DFT results

According to PBEsol ΔSCF on r2SCAN+rVV10 geometries, a surface Ru atom (bonded to 9 Ru, and to O and Ru of the adsorbate; 0.1 Å above the adsorbate-free surface's top heavy atom; one of 2 alike) beside reacted RuO4 (split into O2Ru (on Ru) and 2 × O (on Ru)) on pristine Ru(0001) (coverage 0.99 per nm²) (remark: its lab check passed, but had no case like this; other products may be lower) has a core-level Ru 3d5/2 binding energy (from the Fermi level, calibrated to one measured line) of 280.10 eV and a core-level Ru 3d5/2 binding-energy shift (relative to the substrate's own line) of 0.10 eV.